Compound; System; Theory; Remark; Initial-state O 1s binding-energy shift (relative to its element's mean in the defect-free film) [eV]; Initial-state O 1s binding-energy shift (relative to the same atom without the defect) [eV]
a-InGaZnO4 obtained at a quenching rate of 270 K ps⁻¹; "O atom (bonded to 1 In and 2 Ga; 3.01 Å from the defect) at an O vacancy holding one H (charge -1; as H on metal; the missing O was bonded to 1 In, 1 Ga and 2 Zn; nearest metals Ga at 1.9 Å, Zn at 2.4 Å, Zn at 2.5 Å, In at 2.9 Å and Ga at 3.4 Å)"; r2SCAN; "not checked against measurements; a learned potential made the glass; it may ionize in a larger cell; metals trap two of the electrons, and in HSE06 such forms are almost never as stable as charge +1; without the cell's charged background, about 0.2 eV higher per unit of positive charge; with the core hole its sign may differ"; 0.21; -0.09